GaAs (space group F-43m) doped with Be to 1.4×10²¹ cm⁻³ (6.25% substitution of Ga), neutral dopants in a periodic supercell, undoped r2SCAN lattice parameters, without SOC; TASK on r²SCAN geometries (remark: not checked against measurements); Fermi level position below the valence band maximum of the undoped host at the same hole concentration with a jellium background: 0.362 eV